Simulation summary

We ran B3LYP-D4/C-PCM on the aqueous oxidation of the Ge-Si bond of Ge(OH)2F-SiH3 (a cluster model of SiGe) by peracetic acid (3 further explicit waters, etchant at 1 mol/L, multistep oxidation) (remark: this method missed its lab check; a lower path may exist; ωB97M-V's barriers for Ge and SiGe are far above those from measured etch rates) and found that its Gibbs free energy increase at 25 °C between the two points that define the ωB97M-V barrier is 64.0 kJ/mol.